## monoclinic HfO2 (P21/c), C on O's site next to N on O's site
PBE0 results
remark: C_O–N_O(+7) may not be converged; the host may rearrange around C_O(+6); C_O(+6) may not be converged; a level of C_O–N_O may be missing
E_bind (positive means attraction) for (C_O–N_O)^+7 from C_O^+6 + N_O^+1: 0.34 eV